DFT results

crystal; system; theory; atoms-in-molecules (AIM) charge of the reacting Cu atom at the transition state [e]; atoms-in-molecules (AIM) charge of the reacting C atom at the transition state [e]; atoms-in-molecules (AIM) charge of the reacting H atom at the transition state [e]
bare Cu(100); "reaction Ru(EtCp)2 → C14H17Ru* + H* (by C-H scission; Ru(EtCp)2 = bis(ethylcyclopentadienyl)ruthenium) at a full inhibitor layer of (dimethylamino)trimethylsilane (bound by SiMe3(NMe2) → SiC5H14N* + ½ H2; 2.0 per nm²), less one molecule per cell,, 1.01 nm² cell"; r2SCAN+rVV10; 0.03; -0.32; -0.08